Task: estimate the PBE0-D3(BJ) on r2SCAN+rVV10 geometries result for one Xe atom in hydrogen-free silicon oxycarbide glass with 9 atomic percent carbon (simulated as Si42C10O64) (site of lowest insertion energy in one supercell, nearest atom of the unperturbed glass 3.55 Å from its center, tightest contact Xe–O 3.56 Å) (remark: not checked against measurements; the glass is a bond-switching model).
Answer: incorporation energy relative to the isolated gas species (negative if bound) -0.49 eV

Task: estimate the r2SCAN+rVV10 result for HfI4 on 1 ML fcc-site H preadsorbed on Co(0001) (adsorbed as the whole molecule, 1.19 per square nanometre).
Answer: closest-contact distance between adsorbate I and surface Co atoms not bonded to each other 4.03 Å and largest Δr(Hf–I) upon adsorption 0.006 Å